Crystal  Symmetry  System  Functional  Remark  Result
wurtzite GaN  P63mc  Al_i  a hydrogen-like model (on r2SCAN's band mass)  a hydrogen-like estimate  donor level below the CBM (DD-RSH-CAM) 0.03 eV
Zr7N8  Fm-3m  -  r²SCAN  -  bulk modulus K 235 GPa
La2Te4O11  C2/c  -  r²SCAN  -  net spin moment 0.0 μB/atom
FeHg3Ag8Ge4O16  Imm2  (010) face  r²SCAN  -  surface formation energy 0.6 J/m^2
RbNaZnP2O7  P21/c  -  r2SCAN, with faces that a learned potential relaxed and DFT didn't  -  formation energy of a 5 nm nanoparticle from MLIP-relaxed slabs (no DFT relaxation) -2.296 eV atom⁻¹
Ni7B3  P63mc  (0001) face  RPA, on RPBE's structures  -  CO adsorption energy (RPA) -1.47 eV
GaTi2C MAX phase  -  -  r²SCAN  -  crystallographic density D_x 5.41 g/cc; crystal binding energy relative to isolated atoms 5.81 eV atom⁻¹; DOS(E_F) 0.313 per eV per atom
Ti4NbSiSb2  I4/mcm  (001) surface  r²SCAN  -  surface formation energy 1.6 J/m^2